Simulation summary

## sublimation Zr2(dmap)2(OiPr)6(s) → Zr2(dmap)2(OiPr)6(g), P1̄ molecular crystal, primitive cell of 2 formula units, disorder represented by an ordered model
r2SCAN-D4//rev-vdW-DF2 results
remark: the same calculation in rev-vdW-DF2 missed its lab check on differences between like compounds
magnitude of the static lattice energy (vibrations neglected): 140.0 kJ mol⁻¹
Δ_subH at 298 K (approximated by static Δ_subE − 2RT): 135.1 kJ mol⁻¹
D4 dispersion correction to the static sublimation energy: 104.4 kJ mol⁻¹

## sublimation Rh2(C3H3N2)2(CO)4(s) → Rh2(C3H3N2)2(CO)4(g) (C3H3N2 has SMILES c1cn[n-]c1), molecular solid, orthorhombic Pnma, 4 formula units per unit cell
r2SCAN+rVV10//rev-vdW-DF2 results
remark: the same calculation in rev-vdW-DF2 missed its lab check on differences between like compounds
magnitude of the static lattice energy (vibrations neglected): 123.3 kJ mol⁻¹
Δ_subH at 298 K (approximated by static Δ_subE − 2RT): 118.4 kJ mol⁻¹

## sublimation 1/2 Ga2(C3H7S)6(s) → GaC9H21S3(g) (C3H7S has SMILES CC(C)[S-]), molecular crystal, space group P-1, 1 formula unit per primitive cell, hypothetical packing copied from the Al analogue, an ordered model of a disordered crystal
r2SCAN-D4//rev-vdW-DF2 results
remark: the same calculation in rev-vdW-DF2 missed its lab check on differences between like compounds
magnitude of the static lattice energy (vibrations neglected): 135.7 kJ mol⁻¹
Δ_subH at 298 K (approximated by static Δ_subE − 2RT): 130.7 kJ mol⁻¹

## sublimation 1/2 Ga2(C6H9F3NO)2(Me)4(s) → GaC8F3H15NO(g) (C6H9F3NO has SMILES CC(C)(C)N=C([O-])C(F)(F)F), molecular lattice, sp. gr. P21/c, primitive-cell Z = 2, hypothetical packing borrowed from the Al congener, ordered version of a disordered structure
PBE0-D4//rev-vdW-DF2 results
remark: the same calculation in rev-vdW-DF2 missed its lab check on differences between like compounds
magnitude of the static lattice energy (vibrations neglected): 79.2 kJ mol⁻¹
Δ_subH at 298 K (approximated by static Δ_subE − 2RT): 74.2 kJ mol⁻¹